Simulation summary

[PET-OMAD-S+D3(BJ) (machine-learned potential)] β-PtO2 (space group Pnnm, orthorhombic), -4.5% axial strain along [001] at fixed cross-section: energy relative to the unstrained cell = 31.17 meV/atom, uniaxial stress, positive in tension = -22.05 GPa